DFT results

* alpha-alumina (R-3c), H at an interstitial site complexed with a Hf atom occupying an Al lattice site, -1 charge state, C1 symmetry, close to C3: PBEsol at r2SCAN's lattice H-Al bond distance at the defect site 1.706 angstrom